Crystal & Space group & Case & Method & Result \\
\hline
tetragonal Cu$_{8}$Ru & I4/mmm & - & HLE17 & mean density of states in a window of roughly ±0.2 eV centred on E$_{F}$ 0.531 states/eV per atom \\
Pd2NiIn4 & R-3m & - & optB86b-vdW & mean density of states in a window of roughly ±0.2 eV centred on E$_{F}$ 0.508 states/eV per atom \\
rhombohedral B$_{2}$NSb & R3m & - & GGA-PBEsol & mean density of states in a window of roughly ±0.2 eV centred on E$_{F}$ 0.149 states/eV per atom \\
trigonal Zn$_{2}$Pd$_{2}$MgSr & P$\bar{3}$m1 & - & GGA-PBEsol & mean density of states in a window of roughly ±0.2 eV centred on E$_{F}$ 0.411 states/eV per atom \\
tetragonal InSrBa$_{2}$N & P4/mmm & - & DFT-LDA & mean density of states in a window of roughly ±0.2 eV centred on E$_{F}$ 1.223 states/eV per atom \\
cubic FeCa$_{4}$ & Pm$\bar{3}$m & using the Ca$_{4}$Pt cell parameters & GGA-PBEsol & mean density of states in a window of roughly ±0.2 eV centred on E$_{F}$ 1.081 states/eV per atom; spin polarisation in the vicinity of the Fermi level -35.79 %; highest spin magnetic moment among all atomic sites 2.304 Bohr magnetons \\
trigonal Ni$_{2}$BaAs$_{2}$ & P$\bar{3}$m1 & - & GGA-PBEsol & mean density of states in a window of roughly ±0.2 eV centred on E$_{F}$ 0.601 states/eV per atom; arithmetic mean of the Voigt and Reuss shear moduli 34.56 GPa; polycrystalline Young's modulus (Hill) 90.77 GPa; second-order elastic constant C$_{11}$ 121.7 GPa; second-order elastic constant C$_{12}$ 52.25 GPa; second-order elastic constant C$_{13}$ 58.88 GPa \\
AgPdSn & Imm2 & - & WC & mean density of states in a window of roughly ±0.2 eV centred on E$_{F}$ 0.305 states/eV per atom; avg. Fermi velocity v$_{F}$ 10.02 10⁵ m/s; direction-averaged Drude plasma frequency 7.027 eV; ⟨ρλ⟩ (orientational average) 10.80 10⁻¹⁶ Ω m² \\
orthorhombic Cu$_{2}$Pt$_{3}$Ge & Cmmm & - & vdW-DF3-opt2 & mean density of states in a window of roughly ±0.2 eV centred on E$_{F}$ 0.315 states/eV per atom \\
1T-SiTe2 & P-3m1 & on the lattice of AsTe2 & HSE & mean density of states in a window of roughly ±0.2 eV centred on E$_{F}$ 0.517 states/eV per atom \\
rhombohedral AuTaTiC & R3m & - & r2SCAN+rVV10 & mean density of states in a window of roughly ±0.2 eV centred on E$_{F}$ 0.309 states/eV per atom; avg. Fermi velocity v$_{F}$ 3.032 10⁵ m/s; direction-averaged Drude plasma frequency 2.440 eV; in-plane Drude plasma frequency 2.753 eV; free-carrier plasma energy in the c direction 1.647 eV; ⟨ρλ⟩ (orientational average) 30.86 10⁻¹⁶ Ω m² \\
rhombohedral Zn$_{2}$Au$_{2}$Pd & R$\bar{3}$m & external pressure of 3 GPa & vdW-DF-cx & mean density of states in a window of roughly ±0.2 eV centred on E$_{F}$ 0.218 states/eV per atom \\
hexagonal Lu$_{2}$S & P6$_{3}$mc & - & r²SCAN & mean density of states in a window of roughly ±0.2 eV centred on E$_{F}$ 0.798 states/eV per atom; direction-averaged Drude plasma frequency 2.396 eV; in-plane Drude plasma frequency 2.312 eV; free-carrier plasma energy in the c direction 2.557 eV; ⟨ρλ⟩ (orientational average) 22.38 10⁻¹⁶ Ω m²; product of resistivity and electron mean free path in the ab plane 20.45 10⁻¹⁶ Ω m² \\
orthorhombic AlAgZr$_{2}$ & Pmm2 & using the Zr$_{2}$AgIn cell parameters & DFT-LDA & mean density of states in a window of roughly ±0.2 eV centred on E$_{F}$ 0.763 states/eV per atom; avg. Fermi velocity v$_{F}$ 2.981 10⁵ m/s \\
VSnS2Se2 & P-3m1 & -2% biaxial strain in the (0001) plane & OFR2 & mean density of states in a window of roughly ±0.2 eV centred on E$_{F}$ 0.278 states/eV per atom; spin polarisation in the vicinity of the Fermi level 85.06 %; highest spin magnetic moment among all atomic sites 1.281 Bohr magnetons \\
tetragonal ScAu$_{2}$BO$_{4}$ & I$\bar{4}$ & using the Ag$_{2}$ScBO$_{4}$ cell parameters & GGA-PBEsol & mean density of states in a window of roughly ±0.2 eV centred on E$_{F}$ 0.247 states/eV per atom \\